First-principles data

Nb1 S4 W1 (P3̄m1, #164), -2.25% biaxial strain in the (0001) plane | PBE+D3(BJ) | lattice constant a: 3.152 angstrom | c-axis lattice parameter: 24.15 angstrom | crystallographic density Dx: 6.474 g/cc | average nearest-neighbor distance: 2.420 angstrom | shortest Nb–X distance (X in the first shell): 2.434 angstrom | largest Nb–ligand distance in the first coordination shell: 2.436 angstrom
Na2La2Ti3O10 (I4/mmm) | WC (remark: doubtful) | hole effective mass mh* harmonically averaged over directions: 1.642 m₀
Al1 La2 O6 Ru1 (P4/mmm, #123), at 2.5 GPa | GGA-PBEsol | lattice constant a: 3.838 angstrom | c-axis lattice parameter: 7.662 angstrom | crystallographic density Dx: 7.382 g/cc | average nearest-neighbor distance: 2.049 angstrom | shortest La–X distance (X in the first shell): 2.695 angstrom | largest La–ligand distance in the first coordination shell: 2.728 angstrom
O8 P2 Te1 (Pnnm, #58), started as Pnnm | PBE+D3(BJ) (remark: doubtful: the gap is so narrow that the bands may be crossed or inverted) | calculated minimum direct band gap: 0.090 eV
TaWTiN3 (P-62m) | MACE-MPA-0 (machine-learned potential) | isotropic aggregate VS: 2.463 km/s | θD from elastic constants: 378.6 K
N2 Nb1 Zr1 (P6̄m2, #187) | GGA-PBEsol | formation energy: -1.58 eV/atom
Hf3 N5 V2 (R3̄m, #166) | GGA-PBE | crystallographic density Dx: 11.09 g/cc | average nearest-neighbor distance: 2.180 angstrom | lattice constant a: 3.145 angstrom | c-axis lattice parameter: 37.10 angstrom | average distance from the V site to its 6 nearest neighbors: 2.140 angstrom
Al1 N3 Sc2 (P3̄m1, #164), +3% uniaxial strain along [1-100] | HSE | calculated minimum direct band gap: 3.065 eV